First-principles data

Mo (110), bare, tetrakis(dimethylamido)titanium adsorbed, 1.12 nm² periodic slab model / r2SCAN+rVV10 / nearest-neighbor distance from the molecule's Ti to surface Mo 2.85 Å / nearest-neighbor distance from the molecule's N to surface Mo 2.23 Å / maximum Ti-N bond strain in the molecule on adsorption 11 % / Bader charge of the adsorbate -0.58 e